ScGe2TaO8 (I-4m2); hybrid DFT (HSE06); calculated widest DOS gap near the Fermi level EF 5.600 eV; calculated ε(lowest unoccupied) − ε(highest occupied) 5.600 eV
ordered Pb2SnS1.5Se1.5 (#25); hybrid DFT (HSE06); calculated widest DOS gap near the Fermi level EF 0.263 eV; calculated ε(lowest unoccupied) − ε(highest occupied) 0.263 eV
Ag2GaBO4 (I-4), Zn substituting for Ga, 1 in 5; DD-r2SCANH (remark: doubtful: a hybrid seldom loses a moment, so this one has probably kept a false state from its start); calculated widest DOS gap near the Fermi level EF 2.223 eV; calculated ε(lowest unoccupied) − ε(highest occupied) 0.000 eV; net magnetic moment of the simulation cell (spin only) 0.000 Bohr magnetons; maximum local spin moment 0.000 Bohr magnetons
indium gallium phosphide (In4Ga3P7) (#160), As_{P} center (site 7 of 7), 1 of 21 replaced; AK13; calculated widest DOS gap near the Fermi level EF 1.439 eV; calculated ε(lowest unoccupied) − ε(highest occupied) 1.439 eV